Calculated properties

| crystal | system | method | remark | result |
|---|---|---|---|---|
| uncovered (0001) surface of the hexagonal phase of La2O3 | ordered monolayer of the alcohol C8H18O (R-OH → RO* + H*, R = octyl, H* on a surface anion), grafting density 4.99 molecules/nm², 2 per simulation cell | r2SCAN+rVV10 on rev-vdW-DF2 geometries | this kind of calculation missed its lab check; such changes were mostly too negative; includes a rearrangement of the surface | vacuum level shift ΔE_vac on coating, excluding band bending -0.87 eV |
| bare tetragonal SrTiO3(001), TiO2-ended | ordered monolayer of C6H6O (R-OH → RO* + H*, R = phenyl, H* on a surface anion), grafting density 4.95 molecules/nm², 3 per simulation cell | optB88-vdW on rev-vdW-DF2 geometries | this kind of calculation missed its lab check; such changes were mostly too negative | vacuum level shift ΔE_vac on coating, excluding band bending -0.52 eV |
| clean rutile SnO2(110) | ordered monolayer of the phosphonic acid C8H19O3P (R-PO(OH)2 → RPO3H* + H*, R = octyl, H* on a surface anion), grafting density 2.33 molecules/nm², 1 per simulation cell | rev-vdW-DF2 | this kind of calculation missed its lab check; sensitive to the slab's thickness; such changes were mostly too negative; protons moved, so the layer isn't quite the equation's product | vacuum level shift ΔE_vac on coating, excluding band bending -1.26 eV |
| pristine (110) face of RuAl | ordered monolayer of the amine C12H27N (R-NH2 → RNH2*, R = dodecyl), grafting density 3.99 molecules/nm², 1 per simulation cell | BEEF-vdW on rev-vdW-DF2 geometries | this kind of calculation missed its lab check; r2SCAN+rVV10's magnetism here may be an artefact; such changes were mostly too negative | change in work function after coating (Δφ) -2.57 eV |
| bare α-Al2O3(1-102) | ordered monolayer of the alcohol C18H38O (R-OH → RO* + H*, R = octadecyl, H* on a surface anion), 4.11 molecules per nm², 1 per cell | rev-vdW-DF2 | this kind of calculation missed its lab check; such changes were mostly too negative | vacuum level shift ΔE_vac on coating, excluding band bending -0.51 eV |
| bare wurtzite ZnO(10-10) | ordered monolayer of the phosphonic acid C11H25O3P (R-PO(OH)2 → RPO3H* + H*, R = undecyl, H* on a surface anion), 2.39 molecules per nm², 2 per cell | rev-vdW-DF2 | this kind of calculation missed its lab check; such changes were mostly too negative; protons moved, so the layer isn't quite the equation's product | vacuum level shift ΔE_vac on coating, excluding band bending -0.15 eV |
| bare anatase TiO2(101) slab | ordered monolayer of the carboxylic acid C7HF5O2 (R-COOH → RCOO* + H*, R = pentafluorophenyl, H* on a surface anion), grafting density 3.45 molecules/nm², 2 per simulation cell | optB88-vdW on rev-vdW-DF2 geometries | this kind of calculation missed its lab check; such changes were mostly too negative | vacuum level shift ΔE_vac on coating, excluding band bending 0.00 eV |
| (111) face of Ge with one Ge–H bond per top-layer atom | ordered monolayer of the alkyne C14H26 (Ge-H* + R-C≡CH → Ge-CH=CHR*, R = dodecyl), grafting density 3.61 molecules/nm², 1 per simulation cell | rev-vdW-DF2 | this kind of calculation missed its lab check; such changes were mostly too negative | vacuum level shift ΔE_vac on coating, excluding band bending -0.86 eV |
| bare (001) face of tetragonal W2N adopting the β-Mo2N structure | ordered monolayer of the carboxylic acid C5H10O2 (R-COOH → RCOO* + ½ H2, R = butyl), grafting density 3.64 molecules/nm², 2 per simulation cell | rev-vdW-DF2 | this kind of calculation missed its lab check; such changes were mostly too negative | change in work function after coating (Δφ) -1.45 eV |
| pristine (100) face of TiN | ordered monolayer of the alcohol C18H38O (R-OH → RO* + ½ H2, R = octadecyl), grafting density 3.2 molecules/nm², 2 per simulation cell | optB88-vdW on rev-vdW-DF2 geometries | this kind of calculation missed its lab check; such changes were mostly too negative; noisy by about 0.05 eV | change in work function after coating (Δφ) 0.23 eV |
| bare Ni(111) | ordered monolayer of the carboxylic acid C7H5F9O2 (R-COOH → RCOO* + ½ H2, R = 1H,1H,2H,2H-perfluorohexyl), 3.21 molecules per nm², 1 per cell | r2SCAN+rVV10 on rev-vdW-DF2 geometries | this kind of calculation missed its lab check; such changes were mostly too negative | change in work function after coating (Δφ) 0.67 eV |
| pristine (10-10) face of AlN | ordered monolayer of the amine C10H6F17N (R-NH2 → RNH2*, R = 1H,1H,2H,2H-perfluorodecyl), grafting density 2.16 molecules/nm², 1 per simulation cell | rev-vdW-DF2 | this kind of calculation missed its lab check; such changes were mostly too negative; protons moved, so the layer isn't quite the equation's product | vacuum level shift ΔE_vac on coating, excluding band bending -0.89 eV |
| pristine Au(111) | ordered monolayer of the carboxylic acid C12H22O2 (R-COOH → RCOO* + ½ H2, R = undec-10-enyl), grafting density 4.58 molecules/nm², 1 per simulation cell | rev-vdW-DF2 | this kind of calculation missed its lab check; such changes were mostly too negative; without the herringbone reconstruction | change in work function after coating (Δφ) -0.61 eV |
| pristine Pt(111) | ordered monolayer of the carboxylic acid C13H23F3O2 (R-COOH → RCOO* + ½ H2, R = 12,12,12-trifluorododecyl), grafting density 3.75 molecules/nm², 1 per simulation cell | BEEF-vdW on rev-vdW-DF2 geometries | this kind of calculation missed its lab check; such changes were mostly too negative | change in work function after coating (Δφ) -0.80 eV |
| bare Ag(111) | ordered monolayer of the carboxylic acid C12H24O3 (R-COOH → RCOO* + ½ H2, R = 11-hydroxyundecyl), 3.97 molecules per nm², 2 per cell | r2SCAN+rVV10 on rev-vdW-DF2 geometries | this kind of calculation missed its lab check; such changes were mostly too negative | change in work function after coating (Δφ) -0.45 eV |
| pristine (110) face of NiAl | ordered monolayer of the thiol C11H25NS (R-SH → RS* + ½ H2, R = 11-aminoundecyl), grafting density 4.33 molecules/nm², 1 per simulation cell | BEEF-vdW on rev-vdW-DF2 geometries | this kind of calculation missed its lab check; such changes were mostly too negative | change in work function after coating (Δφ) -2.36 eV |
| bare WC(0001), ending in W | ordered monolayer of the carboxylic acid C9H18O2 (R-COOH → RCOO* + ½ H2, R = octyl), 3.9 molecules per nm², 2 per cell | BEEF-vdW on rev-vdW-DF2 geometries | this kind of calculation missed its lab check; such changes were mostly too negative; a carboxylate has bent over, and binds through its carbon too | change in work function after coating (Δφ) -1.27 eV |
| pristine Cu(111) | ordered monolayer of the alcohol C10H5F17O (R-OH → RO* + ½ H2, R = 1H,1H,2H,2H-perfluorodecyl), grafting density 2.6 molecules/nm², 1 per simulation cell | r2SCAN+rVV10 on rev-vdW-DF2 geometries | this kind of calculation missed its lab check; such changes were mostly too negative | change in work function after coating (Δφ) 0.11 eV |
| pristine (100) face of TiC | ordered monolayer of the thiol C8H18S (R-SH → RS* + ½ H2, R = octyl), grafting density 3.57 molecules/nm², 1 per simulation cell | r2SCAN+rVV10 on rev-vdW-DF2 geometries | this kind of calculation missed its lab check; such changes were mostly too negative | change in work function after coating (Δφ) -1.89 eV |
| pristine W(110) | ordered monolayer of the thiol C11H25NS (R-SH → RS* + ½ H2, R = 11-aminoundecyl), grafting density 3.54 molecules/nm², 1 per simulation cell | rev-vdW-DF2 | this kind of calculation missed its lab check; such changes were mostly too negative | change in work function after coating (Δφ) -2.53 eV |
| α-quartz SiO2(0001) surface with a geminal silanol density of 9.7 nm⁻² | ordered monolayer of the aminosilane C11H19NSi (O-H* + R-SiMe2(NMe2) → O-SiMe2R* + HNMe2, R = benzyl), grafting density 2.44 molecules/nm², 2 per simulation cell | rev-vdW-DF2 | this kind of calculation missed its lab check; such changes were mostly too negative | vacuum level shift ΔE_vac on coating, excluding band bending -0.72 eV |
| pristine Ru(0001) | ordered monolayer of the alcohol C10H5F17O (R-OH → RO* + ½ H2, R = 1H,1H,2H,2H-perfluorodecyl), grafting density 2.65 molecules/nm², 1 per simulation cell | BEEF-vdW on rev-vdW-DF2 geometries | this kind of calculation missed its lab check; such changes were mostly too negative | change in work function after coating (Δφ) -0.59 eV |
| pristine Al(111) | ordered monolayer of the amine C8H19N (R-NH2 → RNH2*, R = octyl), grafting density 4.15 molecules/nm², 2 per simulation cell | rev-vdW-DF2 | this kind of calculation missed its lab check; such changes were mostly too negative; a thicker slab binds a little more weakly; its size may be too small, as electrons may leak into the layer | change in work function after coating (Δφ) -2.48 eV |
| bare CoSi2(111), ending in a Si-Co-Si trilayer | ordered monolayer of the amine C12H27N (R-NH2 → RNH2*, R = dodecyl), grafting density 4.1 molecules/nm², 2 per simulation cell | BEEF-vdW on rev-vdW-DF2 geometries | this kind of calculation missed its lab check; such changes were mostly too negative; not every molecule is bonded to the surface | change in work function after coating (Δφ) -2.40 eV |
| bare Ir(111) | ordered monolayer of the carboxylic acid C12H24O3 (R-COOH → RCOO* + ½ H2, R = 11-hydroxyundecyl), 4.49 molecules per nm², 2 per cell | optB88-vdW on rev-vdW-DF2 geometries | this kind of calculation missed its lab check; such changes were mostly too negative; noisy by about 0.05 eV | change in work function after coating (Δφ) -2.26 eV |
| pristine Rh(111) | ordered monolayer of the phosphonic acid C18H39O3P (R-PO(OH)2 → RPO3H* + ½ H2, R = octadecyl), grafting density 3.22 molecules/nm², 1 per simulation cell | r2SCAN+rVV10 on rev-vdW-DF2 geometries | this kind of calculation missed its lab check; such changes were mostly too negative | change in work function after coating (Δφ) -1.58 eV |
| bare Ga2O3(010) in its β phase | ordered monolayer of the carboxylic acid C13H26O2 (R-COOH → RCOO* + H*, R = dodecyl, H* on a surface anion), grafting density 4.37 molecules/nm², 3 per simulation cell | r2SCAN+rVV10 on rev-vdW-DF2 geometries | this kind of calculation missed its lab check; such changes were mostly too negative | vacuum level shift ΔE_vac on coating, excluding band bending -1.71 eV |
| pristine (10-10) face of GaN | ordered monolayer of the phosphonic acid C6H2F5O3P (R-PO(OH)2 → RPO3H* + H*, R = pentafluorophenyl, H* on a surface anion), grafting density 4.06 molecules/nm², 2 per simulation cell | r2SCAN+rVV10 on rev-vdW-DF2 geometries | this kind of calculation missed its lab check; such changes were mostly too negative; protons moved, so the layer isn't quite the equation's product | vacuum level shift ΔE_vac on coating, excluding band bending 1.77 eV |